At the LAK on r2SCAN geometries level, an O atom (bonded to 2 In and 1 Ga at 1.84 to 2.28 Å) in amorphous In-Ga oxide (In:Ga = 2:1) (defect-free, quenched sample 1) (remark: such values missed their lab check; a learned potential made the glass) shows a nuclear quadrupole coupling constant C_Q of ¹⁷O of 3.75 MHz.

At the LAK on r2SCAN geometries level, an O atom (bonded to 1 In, 2 Ga and 1 Zn; 2.84 Å from the defect) at an O vacancy holding one H (charge +1; as H on metal; the missing O was bonded to 2 In and 1 Ga; nearest metals Ga at 1.9 Å, In at 2.1 Å, In at 2.5 Å, Ga at 3.5 Å and In at 3.5 Å) in a-InGaZnO₄ (cooling rate 270 K/ps) (remark: such values missed their lab check; a learned potential made the glass; the sign means little, as η is near 1) shows a nuclear quadrupole coupling constant C_Q of ¹⁷O of 0.78 MHz.